| Formula | Space group | System | Method | Remark | Result |
|---|---|---|---|---|---|
| Mg-Si co-doped h-BN-like AlN (8.33% Mg, 8.33% Si of cation sites), constrained to be planar | - | epitaxially strained to the (0001) plane of the wurtzite phase at +2% biaxial strain, single Al40Mg4Si4N48 SQS | LDA | not checked against measurements | lattice parameter a 3.156 Å; c lattice parameter 4.258 Å |
| Cl-precovered Mo(321) (7.2 Cl per nm²) with adsorbed Si2H6 | - | in-plane cell area 1.11 nm² | rev-vdW-DF2 | the layer rearranges into a higher form than its reference, and a lower one may exist; an adsorbed state may be short-lived; it may split as it lands | q_ads (Bader) -0.48 e; ΔWF on adsorption -0.33 eV; wavenumber of the stiffest harmonic adsorbate mode 2169 cm^-1 |
| otherwise clean AlN(10-10) | - | reaction NH2* + H* → NH* + H2(g) (elimination from an adsorbed fragment; the group's H leaves with the other site's H) at two bonded surface atoms (Al-NH2 and N-H), 1.23 nm² cell | r²SCAN+rVV10 | a structure isn't fully relaxed; the surface rearranged as it relaxed | zero-point vibrational correction to Ea, from the start of the path -0.30 eV |
| interstitial hydrogen in amorphous indium silicon oxide (In:Si = 14:1) | - | independent structural model 5 with 152 atoms | DD-PBE0 | a learned potential made the glass; the activation energy is too high, to judge by measurements on In-Ga-Zn oxides | migration energy for long-range transport measured from the global-minimum site, charge state +1 1.37 eV |
| corundum (Al2O3) | - | Mn-on-Al substitution (MnAl), charge -1, spin 5/2, about C3 symmetry, nucleus: Mn with 6 O at 1.99 to 2.21 Å, part of the defect and with the most spin | DD-PBE0 on HSE06 geometries | transition-metal guests' couplings missed their lab check; the orbital term is left out, and may be large | A_iso(⁵⁵Mn) -155 MHz; axial hyperfine constant b(⁵⁵Mn) (A∥ = A_iso + 2b) -1.35 MHz |
| monoclinic O2Zr | - | Nb-Sr pair (NbZr–SrZr), charge -2, spin 1/2, about C1 symmetry, nucleus: Nb with 7 O at 1.94 to 2.29 Å, part of the defect and with the most spin | HSE | transition-metal guests' couplings missed their lab check; the orbital term is left out, and may be large | dipolar ⁹³Nb hyperfine coupling T (A∥ = A_iso + 2T) -99.8 MHz |
| reactant complex of the gas-phase abstraction Sc(Me-amd)Cp2 + H → Sc(CH3NC(CH2)NCH3)Cp2 + H2 | - | doublet; Me-amd: N,N'-dimethylacetamidinate | r²SCAN-D4//ωB97X-D3(BJ) | not checked against measurements | relative enthalpy ΔH at 298 K (isolated reactants taken as zero) 0.0 kJ/mol |
| unsupported slab model of β-Ga2O3(100) built from 6 cation layers of the C2/m crystal | - | surface-doped with 1 In for Ga per 35 Å² cell (outermost cation layer), 2×1, clean, cell for indices 12.2 × 3.0 × 5.8 Å | LDA on r²SCAN+rVV10 geometries | the same calculation in r2SCAN+rVV10 missed its lab check | In segregation energy from the middle of the slab, negative values favourable -0.421 eV per In |
| formation of SiHCl2SiCl3 from SiCl4 and SiHCl via gas-phase insertion | - | - | transition-state theory with Eckart tunneling on ωB97M-V//ωB97X-D3(BJ) | this method missed its lab check on rates; may be far slower at low pressure | log10 k_HPL at 100 °C (k in cm³/molecule/s) -17.1; log10 k_HPL at 200 °C (k in cm³/molecule/s) -16.5; log10 k_HPL at 300 °C (k in cm³/molecule/s) -16.0; log10 k_HPL at 400 °C (k in cm³/molecule/s) -15.7 |
| GaInO4Zn | P2/m | Hf-O pair (Hf(In)–O(i)), cation-ordered structure, In site coordinated by 6 O, average distance 2.19 Å, total magnetic moment 1 μB for q = 0 and 0 μB for q = -1 | r²SCAN | one charge is never the lowest (negative U); such values missed their lab check | structural relaxation energy of the q = 0 state from the atomic positions of the q = -1 state 1.10 eV; electron–phonon coupling strength (Huang–Rhys factor) in charge state 0, from the geometry of charge state -1 33; effective vibrational energy ħΩ of the charge 0 state along the 0/-1 configuration coordinate 28 meV; structural relaxation energy of the q = -1 state from the atomic positions of the q = 0 state 1.33 eV; electron–phonon coupling strength (Huang–Rhys factor) in charge state -1, from the geometry of charge state 0 41; effective vibrational energy ħΩ of the charge -1 state along the 0/-1 configuration coordinate 28 meV |
| rock-salt MgO | - | Rh-on-Mg substitution (RhMg), charge +1, atom: O with 1 Rh at 2.08 Å and 5 Mg at 2.12 to 2.15 Å, 2.1 Å from the defect | HSE06 ΔSCF on r²SCAN geometries | such values missed their lab check | O 1s core-electron binding energy shift (ΔCEBE) relative to the pristine lattice 0.86 eV |
| diamond-cubic Ge | Fd-3m | substitutional vanadium atom, lowest formation energy configuration for each q | HSE | - | change in defect formation energy at -1.5% volumetric strain under hydrostatic deformation, charge state -1, Fermi level at the VBM 38 meV; change in defect formation energy at +1.5% volumetric strain under hydrostatic deformation, charge state -1, Fermi level at the VBM -38 meV; ΔE_form (-2% biaxial strain, (001) plane, q = -1, EF at VBM) -60 meV; ΔE_form (+2% biaxial strain, (001) plane, q = -1, EF at VBM) -262 meV; formation energy change ΔE_form at the VBM for defect charge -1 (uniaxial stress ∥ [110], -1% strain) -55 meV; formation energy change ΔE_form at the VBM for defect charge -1 (uniaxial stress ∥ [110], +1% strain) -63 meV |
| C | Fd-3m | S-H pair (S(C)–H(i)), charge 0, spin 1/2, about Cs symmetry, nucleus: C with 4 C at 1.54 to 1.57 Å, 2.8 Å from the atom with the most spin | DD-PBE0 on HSE06 geometries | - | isotropic ¹³C hyperfine coupling constant 19.0 MHz; dipolar ¹³C hyperfine coupling constant T (A∥ = a_iso + 2T) 0.56 MHz; spin-up minus spin-down electron count in the atom's Voronoi cell 0.011 electrons |
| Al4AsSb3 | P-43m | K at an interstitial site (K(i)), atomically ordered alloy | DD-RSH-CAM + a hydrogenic model with r²SCAN's band mass | a lower state may be missing; spin-orbit coupling matters here, and is left out; this method missed its lab check | (0/+) donor level above the valence band 1.45 eV; (0/+) donor level below the conduction band 0.02 eV |
| an As dangling bond (backed by two Ga and one Al) with Se in place of the As near the interface of Al2O3 on As-terminated GaAs(001) | - | 1.0 Å into the GaAs from interface 2, the lower As-terminated (001) face of GaAs against Al2O3 | HISS | one site in one model; not checked against measurements | passivation reaction energy (negative if exothermic) exchanging atoms with trigonal Se and grey As (Fermi level at mid-gap of GaAs) -0.75 eV |
| Ga on Zr's site in amorphous ZrB2 | - | mean over sites | r²SCAN | not checked against measurements; a learned potential made the glass; some hops differ from the host atom's; only 2 sites gave a value; sites were chosen for an easy hop of the host's atom | ΔQ relative to Zr self-diffusion (ΔEm − Eb, vacancy mechanism, Eb > 0 for attraction) -0.83 eV |